Calculated properties

freestanding (011)-oriented Hf0.5Zr0.5O2 thin film 4 cation layers thick, cut from the ferroelectric orthorhombic Pca2_1 phase, polarization along the c axis, alternating Hf/Zr layers, per 37 Å² surface cell: 3 adsorbed H2O per side, 1 H⁺ moved from the positive to the negative side / r²SCAN+rVV10 (remark: not checked against measurements) / ratio of mid-film to bulk polar displacement along the bulk polar direction 104 % / size of the in-plane polar shift between the cation and anion sublattices in the middle of the film 0.222 Å / polar cation shift u⊥ w.r.t. anions (film center, toward the + face) 0.207 Å
freestanding (110)-oriented ZrO2 thin film 8 cation layers thick, cut from the ferroelectric orthorhombic Pca2_1 phase, polar c axis, coverage of 3 HCl per 37 Å² on each face / r²SCAN+rVV10 (remark: not checked against measurements) / ratio of mid-film to bulk polar displacement along the bulk polar direction 89 % / size of the in-plane polar shift between the cation and anion sublattices in the middle of the film 0.256 Å / absolute out-of-plane polar displacement of the cations with respect to the anions at mid-film 0.000 Å
a free-standing (111) film of 5 cation layers cut from polar orthorhombic (Pca21) HfO2, polar axis c, with 2 × (O replaced by 2 F) on each face per 45 Å² cell / r²SCAN+rVV10 (remark: not checked against measurements; it may have no barrier to the lower form; only metastable) / ratio of mid-film to bulk polar displacement along the bulk polar direction 72 % / size of the in-plane polar shift between the cation and anion sublattices in the middle of the film 0.209 Å / polar cation shift u⊥ w.r.t. anions (film center, toward the + face) 0.065 Å